| Formula | Space group | Functional | Average volume per atom [Å³ per atom] |
|---|---|---|---|
| HfClI3 | No. 186 | r2SCAN+D3(BJ) | 44.6 |